* unsupported 6-cation-layer ZrO₂ (111) slab cleaved from the monoclinic P21/c phase, bare: r2SCAN+rVV10 (remark: not checked against measurements) surface excess stress parallel to the cell edge of length 7.33 Å (positive values indicate tension) 4.40 N/m, τ_⊥ (surface stress normal to the 7.33 Å cell edge, tension positive) 1.79 N/m, magnitude of the surface stress f_xy (x along the 7.33 Å cell edge) 1.36 N/m